First-principles data

Formula, Space group, Case, Method, Result
Ba2H3Br, P-3m1, in the Ba2H3I lattice, r2SCAN, mean NN distance 2.832 Å; average distance from the Br site to its 20 nearest neighbors 4.005 Å
BaSr2Ga4O9, R32, in the BaSr2In4O9 lattice, PBEsol, mean NN distance 2.210 Å; average distance from the Ga site to its 6 nearest neighbors 2.136 Å